Calculated properties

Formula; Space group; Functional; Density of states within about 0.2 eV of the Fermi level [states/eV per atom]
Al₃SbSeS₂; No. 8; rev-vdW-DF2; 0.410